{"formula": "Nb5S2", "sg": "P-1, no. 2", "case": "neutral vacant Nb site (4-fold site), S-rich environment, 28 atoms per supercell", "xc": "WC", "remark": "doubtful: it includes the strain energy of another functional's geometry", "formation energy [eV]": 0.95}
{"formula": "Pb4Cd3SnSe8", "sg": "Pm, no. 6", "case": "neutral vacant Cd site (site 3 of 3), 32-atom host supercell, chemical potentials taken from the elemental phases", "xc": "GGA-PBEsol", "formation energy [eV]": 1.10}